Ir(111) with a quarter monolayer of O adsorbed at fcc hollows in a (2×2) pattern, surface Ir atom (bonded to O and 9 Ir, and to C of the adsorbate; 1.0 Å below the adsorbate-free surface's top heavy atom) beside the adsorbed product of the step Pt(MeCp)Me3 → C9H15Pt* + H* (Pt(MeCp)Me3 dissociates at a C-H bond of the ring's methyl), 0.98 nm⁻² coverage / r2SCAN on r2SCAN+rVV10 geometries (remark: the product may have lower forms) / initial-state Bader charge of Ir (no core hole): 0.33 e / final-state partial charge on Ir from Bader analysis, including the charge of the core hole: 0.15 e